Simulation summary

HSE06 predicts that a near-interface V_O–H complex for SiO₂ on Si₀.₇₅Ge₀.₂₅(110) pseudomorphically strained to Si (within non-crystalline SiO₂, 0.3 Å from interface no. 1) (remark: one site in one model; this method missed its lab check) has a +1/0 trap level above the Si₀.₇₅Ge₀.₂₅ valence band edge of 0.41 eV and a 0/-1 trap level above the Si₀.₇₅Ge₀.₂₅ valence band edge of 0.79 eV.